First-principles data

At the TASK level, Ga_Cd in orthorhombic Cd2HgSeTe2 (space group No. 36) (Ga doping level: 25%) shows a calculated largest gap near E_F of 0.723 eV and a calculated gap between the highest occupied and lowest unoccupied levels of 0.000 eV.